compound	space group	case	theory	remark	result
MgBe2S3	Cc	-	DFT-HSE06	-	closest atom–atom distance 2.092 angstrom
ZrTiSn (100) surface	I4/mmm	7.9 Å thick	HISS	doubtful: it includes the strain energy of another functional's geometry	surface energy 1.95 J m⁻²
Hf2Fe3Al	P63/mmc	Zr incorporated on the Hf sublattice, on 1 of 12 sublattice sites	PBEsol+DMFT	-	largest local d moment surviving at long times in the paramagnet 0.904 μ_B; maximum equal-time d-shell moment 1.955 μ_B
Ga4AlN2P3	R3m	-	DFT-PBEsol	-	E_form -0.30 eV/atom
V3Se	Pm-3n	-	HSEsol	-	calculated energy gap 0.00 eV
Ti6MoCo5 (001) surface	Immm	6.3 Å thick	DFT-PBEsol	-	work function φ 4.32 eV
BaMgGe	P213	-	DFT (LDA)	doubtful: it includes the strain energy of another functional's geometry	E_form -0.49 eV/atom
Li2AgAsS4 (100) surface	I-42m	5.5 Å thick	r²SCAN+rVV10	-	ionization potential 6.13 eV